Computed values

Lithium at the carbon position (Li_C) in 3C-silicon carbide in F-43m (relaxed off-site Li, interstitial–vacancy-like configuration, defect charge +3) was studied in r2SCAN + T-matrix (remark: not checked against measurements; the defect's scattering is probably a little low; a weak resonance can come from the cell's size), where its phonon-scattering resonance frequency f_res equals 5.5 THz.
A substitutional gold atom (Au_C) in diamond (carbon) (charge state -1, 2 unpaired electrons) was studied in PBEsol (partly with r2SCAN force constants) + T-matrix (remark: not checked against measurements; leaves out scattering by the defect's spin or reorientation; rough, as its spin state depends on the k-points), where its phonon-scattering resonance frequency f_res equals 2.9 THz.